Calculated properties

crystal  case  functional  kinetic energy of GeF along the surface normal at t = 14.8 fs [eV]  kinetic energy of GeF along the surface normal at t = 29.8 fs [eV]  kinetic energy of GeF along the surface normal at t = 46.3 fs [eV]  kinetic energy of GeF along the surface normal at t = 67.3 fs [eV]  kinetic energy of GeF along the surface normal at t = 89.8 fs [eV]  kinetic energy of GeF along the surface normal at t = 115.3 fs [eV]
initially clean Ge(100)-p(2×2) (asymmetric dimers) with 3.1 HF/nm² added  recoil ejection of GeF from the surface, 6.811 eV of recoil energy imparted along the outward normal to the entire GeF moiety, attached via 3 Ge–Ge bonds with its Ge lying 1.66 Å beneath the topmost atom, 1.28 nm² simulation cell, 0 K, single run  r2SCAN molecular dynamics  5.93  4.33  3.26  2.60  2.09  1.60